Simulation summary

r²SCAN gives a Zn atom (bonded to 4 O; 3.28 Å from the defect) at an O vacancy (charge 0; the missing O was bonded to 2 Ga and 1 Zn; nearest metals Ga at 1.4 Å, Zn at 1.8 Å, Ga at 2.0 Å, Zn at 3.1 Å and Zn at 3.2 Å) in amorphous Ga-Zn oxide (Ga:Zn = 1:1) (remark: not checked against measurements; a learned potential made the glass; with the core hole its sign may differ) an initial-state Zn 1s binding-energy shift (relative to its element's mean in the defect-free film) of 0.83 eV and an initial-state Zn 1s binding-energy shift (relative to the same atom without the defect) of 0.44 eV.

r²SCAN gives a Zn atom (bonded to 4 O and 1 H; to 4 O without the defect; 1.89 Å from the defect) at an O vacancy holding one H (charge +1; as H on metal; the missing O was bonded to 1 Ga and 2 Zn; nearest metals Ga at 1.8 Å, Zn at 1.9 Å, Zn at 2.1 Å, Zn at 2.9 Å and Ga at 3.3 Å) in amorphous In-Ga-Zn oxide (In:Ga:Zn = 2:1:3) (remark: not checked against measurements; a learned potential made the glass; without the cell's charged background, about 0.2 eV higher per unit of positive charge; with the core hole its sign may differ) an initial-state Zn 1s binding-energy shift (relative to its element's mean in the defect-free film) of 0.11 eV and an initial-state Zn 1s binding-energy shift (relative to the same atom without the defect) of 0.48 eV.

r²SCAN gives a Zn atom (neighbours O at 1.92, 1.97 and 1.98 Å; H at 1.66 Å; nearest metal Zn at 2.52 Å; 1.66 Å from the defect) at interstitial H (charge -1; as H on metal; nearest metals Zn at 1.7 Å, Zn at 1.7 Å, Ga at 2.9 Å, Zn at 3.2 Å and Zn at 3.2 Å) in amorphous Ga-Zn oxide (Ga:Zn = 1:5) (remark: not checked against measurements; a learned potential made the glass; usually not the lowest form at this charge; without the cell's charged background, about 0.2 eV higher per unit of positive charge; with the core hole its sign may differ) an initial-state Zn 1s binding-energy shift (relative to its element's mean in the defect-free film) of 0.10 eV and an initial-state Zn 1s binding-energy shift (relative to the same atom without the defect) of -0.42 eV.

r²SCAN gives a Zn atom (bonded to 4 O; 2.70 Å from the defect) at an O vacancy holding two H (charge +2; as one H on metal and a hydroxyl; the missing O was bonded to 2 Ga and 1 Zn; nearest metals Zn at 1.7 Å, Ga at 1.8 Å, Ga at 3.1 Å, Ga at 3.3 Å and Ga at 3.3 Å) in amorphous Ga-Zn mixed oxide with a molar Ga-to-Zn ratio of 2:1 (remark: not checked against measurements; a learned potential made the glass; includes a lasting rearrangement of the glass; without the cell's charged background, about 0.2 eV higher per unit of positive charge; with the core hole its sign may differ) an initial-state Zn 1s binding-energy shift (relative to its element's mean in the defect-free film) of 0.41 eV and an initial-state Zn 1s binding-energy shift (relative to the same atom without the defect) of 0.10 eV.

r²SCAN predicts that a Zn atom (bonded to 4 O; 3.94 Å from the defect) at an O vacancy holding two H (charge 0; as two H on metals; the missing O was bonded to 4 Zn; nearest metals Zn at 1.7 Å, Zn at 2.0 Å, Zn at 2.1 Å, Zn at 2.6 Å and In at 3.1 Å) in amorphous In-Zn mixed oxide with a molar In-to-Zn ratio of 1:5 (remark: not checked against measurements; a learned potential made the glass; with the core hole its sign may differ) has an initial-state Zn 1s binding-energy shift (relative to its element's mean in the defect-free film) of -0.04 eV and an initial-state Zn 1s binding-energy shift (relative to the same atom without the defect) of 0.01 eV.

r²SCAN gives a Zn atom (with a share of the trapped electrons; neighbours O at 2.07, 2.12 and 2.15 Å; nearest metal Ga at 2.34 Å; 3.4 Å from the defect) at interstitial H (charge -1; as a hydroxyl; nearest metals Ga at 2.3 Å, Zn at 2.5 Å, Ga at 2.5 Å, Ga at 2.8 Å and Zn at 3.0 Å) in amorphous In-Ga-Zn-O (In:Ga:Zn = 1:1:2) (remark: not checked against measurements; a learned potential made the glass; metals trap two of the electrons, and in HSE06 such forms are almost never as stable as charge +1; includes a lasting rearrangement of the glass; without the cell's charged background, about 0.2 eV higher per unit of positive charge; with the core hole its sign may differ) an initial-state Zn 1s binding-energy shift (relative to its element's mean in the defect-free film) of 0.94 eV and an initial-state Zn 1s binding-energy shift (relative to the same atom without the defect) of 0.26 eV.

r²SCAN predicts that a Zn atom (bonded to 4 O; 3.99 Å from the defect) at an O vacancy (charge 0; the missing O was bonded to 4 In; nearest metals In at 1.4 Å, In at 2.0 Å, In at 2.4 Å, In at 2.8 Å and Zn at 3.7 Å) in amorphous In-Zn mixed oxide with a molar In-to-Zn ratio of 2:1 (remark: not checked against measurements; a learned potential made the glass; with the core hole its sign may differ) has an initial-state Zn 1s binding-energy shift (relative to its element's mean in the defect-free film) of 0.18 eV and an initial-state Zn 1s binding-energy shift (relative to the same atom without the defect) of 0.01 eV.

r²SCAN gives a Zn atom (neighbours O at 1.88, 1.93, 2.07 and 2.08 Å; nearest metal Ga at 2.85 Å; 2.22 Å from the defect) at an O vacancy (charge +2; the missing O was bonded to 1 In, 2 Ga and 1 Zn; nearest metals Ga at 1.9 Å, Zn at 2.2 Å, In at 2.3 Å, Ga at 2.4 Å and Ga at 3.5 Å) in amorphous In-Ga-Zn-O (In:Ga:Zn = 1:4:1) (remark: not checked against measurements; a learned potential made the glass; includes a lasting rearrangement of the glass; without the cell's charged background, about 0.2 eV higher per unit of positive charge; with the core hole its sign may differ) an initial-state Zn 1s binding-energy shift (relative to its element's mean in the defect-free film) of 0.21 eV and an initial-state Zn 1s binding-energy shift (relative to the same atom without the defect) of 0.55 eV.

r²SCAN predicts that a Zn atom (bonded to 4 O; to 5 O without the defect; 2.65 Å from the defect) at interstitial H (charge -1; as a hydroxyl; nearest metals Zn at 2.5 Å, Zn at 2.6 Å, Zn at 2.6 Å, In at 2.7 Å and In at 2.7 Å) in amorphous In-Zn mixed oxide with a molar In-to-Zn ratio of 1:2 (remark: not checked against measurements; a learned potential made the glass; it may ionize in a larger cell; metals trap two of the electrons, and in HSE06 such forms are almost never as stable as charge +1; includes a lasting rearrangement of the glass; without the cell's charged background, about 0.2 eV higher per unit of positive charge; with the core hole its sign may differ) has an initial-state Zn 1s binding-energy shift (relative to its element's mean in the defect-free film) of 0.47 eV and an initial-state Zn 1s binding-energy shift (relative to the same atom without the defect) of 0.51 eV.

r²SCAN predicts that a Zn atom (bonded to 5 O; to 4 O without the defect; 2.31 Å from the defect) at interstitial H (charge +1; as a hydroxyl; nearest metals Zn at 2.3 Å, Zn at 2.3 Å, Zn at 2.6 Å, In at 2.6 Å and In at 2.8 Å) in amorphous In-Zn oxide (In:Zn = 1:1) (remark: not checked against measurements; a learned potential made the glass; without the cell's charged background, about 0.2 eV higher per unit of positive charge; with the core hole its sign may differ) has an initial-state Zn 1s binding-energy shift (relative to its element's mean in the defect-free film) of 0.27 eV and an initial-state Zn 1s binding-energy shift (relative to the same atom without the defect) of 0.15 eV.

r²SCAN predicts that a Zn atom (bonded to 4 O; 3.08 Å from the defect) at an O vacancy holding two H (charge +2; as one H on metal and a hydroxyl; the missing O was bonded to 4 Zn; nearest metals Zn at 1.8 Å, Zn at 2.1 Å, Zn at 2.7 Å, Zn at 2.9 Å and Ga at 3.5 Å) in amorphous In-Ga-Zn-O (In:Ga:Zn = 1:3:6) (remark: not checked against measurements; a learned potential made the glass; without the cell's charged background, about 0.2 eV higher per unit of positive charge; with the core hole its sign may differ) has an initial-state Zn 1s binding-energy shift (relative to its element's mean in the defect-free film) of 0.35 eV and an initial-state Zn 1s binding-energy shift (relative to the same atom without the defect) of -0.04 eV.

r²SCAN predicts that a Zn atom (bonded to 4 O; to 3 O without the defect; 2.41 Å from the defect) at interstitial H (charge -1; as a hydroxyl; nearest metals Zn at 2.4 Å, Zn at 2.4 Å, Zn at 2.7 Å, Zn at 2.8 Å and Zn at 2.9 Å) in amorphous In-Zn mixed oxide with a molar In-to-Zn ratio of 1:3 (remark: not checked against measurements; a learned potential made the glass; it may ionize in a larger cell; metals trap two of the electrons, and in HSE06 such forms are almost never as stable as charge +1; includes a lasting rearrangement of the glass; without the cell's charged background, about 0.2 eV higher per unit of positive charge; with the core hole its sign may differ) has an initial-state Zn 1s binding-energy shift (relative to its element's mean in the defect-free film) of 0.15 eV and an initial-state Zn 1s binding-energy shift (relative to the same atom without the defect) of -0.79 eV.